crystal	symmetry	case	method	remark	migration energy Em within the (010) plane excluding ZPE [eV]	activation energy for migration in the (010) plane including r2SCAN zero-point energy [eV]
TiSi2	Fddd	Ar migration by the interstitial mechanism, at rest Ar takes a site of Si and pushes that atom out, with a the shortest axis and c the longest	PBEsol on rescaled r2SCAN geometries	not checked against measurements; the small cell strains the interstitial, raising its energy; the small cell strains the saddle, raising its energy; an unconverged hop may be higher; a lower path may have been missed; by separate channels that join only at a higher energy	0.85	0.85